trigonal Mn2BiCl (P3m1, trigonal), pressurized to 3 GPa | DFT (PBE) | volume per atom: 21.9 Å³ per atom
tetragonal MgZrO3 (P4mm, tetragonal) | DFT (PBEsol) | volume per atom: 13.9 Å³ per atom
trigonal ordered Si0.5Ge0.5 (P3m1, trigonal) | DFT (LDA) | volume per atom: 20.8 Å³ per atom
SnS2 (Fd-3m), +1% uniaxial strain along [110] | revTPSS | volume per atom: 23.6 Å³ per atom